DFT results

* lone O ad-atom on Rh(110): transition-state theory on r2SCAN+rVV10 with PBEsol's prefactor (remark: this method missed its lab check on barriers; the slab's magnetism may be an artefact) Γ_hop per path in the second easiest direction at 25 °C 100 s⁻¹, Γ_hop per path in the second easiest direction at 100 °C 16000 s⁻¹, Γ_hop per path in the second easiest direction at 250 °C 4.9e+06 s⁻¹, Γ_hop per path in the second easiest direction at 400 °C 1.2e+08 s⁻¹
* lone Zn ad-atom on Mo(100): transition-state theory on RPBE with PBEsol's prefactor (remark: the same calculation in r2SCAN+rVV10 missed its lab check on barriers) Γ_hop per path in the second easiest direction at 25 °C 110 s⁻¹, Γ_hop per path in the second easiest direction at 100 °C 16000 s⁻¹, Γ_hop per path in the second easiest direction at 250 °C 4.5e+06 s⁻¹, Γ_hop per path in the second easiest direction at 400 °C 1e+08 s⁻¹
* Y_1 on clean AlN(10-10): transition-state theory on rev-vdW-DF2 with r2SCAN+rVV10's prefactor (remark: the same calculation in r2SCAN+rVV10 missed its lab check on barriers) Γ_hop per path in the second easiest direction at 25 °C 7e-32 s⁻¹, Γ_hop per path in the second easiest direction at 100 °C 5.4e-23 s⁻¹, Γ_hop per path in the second easiest direction at 250 °C 7.2e-13 s⁻¹, Γ_hop per path in the second easiest direction at 400 °C 3e-07 s⁻¹
* H_1 on clean InAs(110): transition-state theory on rev-vdW-DF2 with r2SCAN+rVV10's prefactor (remark: the same calculation in r2SCAN+rVV10 missed its lab check on barriers) Γ_hop per path in the second easiest direction at 25 °C 0.0090 s⁻¹, Γ_hop per path in the second easiest direction at 100 °C 11 s⁻¹, Γ_hop per path in the second easiest direction at 250 °C 36000 s⁻¹, Γ_hop per path in the second easiest direction at 400 °C 3.4e+06 s⁻¹
* single Ag adatom on Cu(110) with both in-plane lattice constants reduced by 3%: transition-state theory on RPBE with r2SCAN+rVV10's prefactor (remark: not checked against measurements) Γ_hop per path in the second easiest direction at 25 °C 32 s⁻¹, Γ_hop per path in the second easiest direction at 100 °C 5100 s⁻¹, Γ_hop per path in the second easiest direction at 250 °C 1.6e+06 s⁻¹, Γ_hop per path in the second easiest direction at 400 °C 4.1e+07 s⁻¹